First-principles data

Task: estimate the DFT (PBEsol) result for Ca2SbCl (P3m1).
Answer: minimum optical phonon frequency ω_min at the Γ point (imaginary modes negative) 75.22 1/cm

Q: What does PBE+U give for Cs₂RbV₂F₉ (#194)?
A: The ΔE_f is -3.20 eV/atom.

Q: What does DFT-LDA give for PdAu₂Sn₂Sb (#115)?
A: The electronic DOS in a window of about ±0.2 eV centered on the Fermi energy is 0.399 states/eV per atom.

Q: What does PBE+D3(BJ) give for ZrV₂SSe₅ (#156) (biaxially strained by -2.4% in the (0001) plane)?
A: The lattice strain Δd/d_0 of the (0001) planes is 1.825 %.

Q: What does DFT (PBE) give for Ba₄As₃ (#220) (under uniaxial strain of -4.5% in the [001] direction, other dimensions fixed)?
A: The electronic DOS in a window of about ±0.4 eV centered on the Fermi energy is 0.627 states/eV per atom.

Q: What does MACE-MPA-0 (machine-learned potential) give for InB2N2P (P3m1)?
A: The minimum optical phonon frequency ω_min at the Γ point (imaginary modes negative) is 86.13 1/cm.

Q: What does PBE+U give for Cd₂Cr₂O₅ (#46)?
A: The lattice parameter along the a axis is 14.84 angstrom, the b-axis length is 5.525 angstrom and the lattice constant c is 5.559 angstrom.

Task: estimate the PBE+U result for Ag2Fe2Si2O7 (Ama2).
Answer: ΔE_f -2.01 eV/atom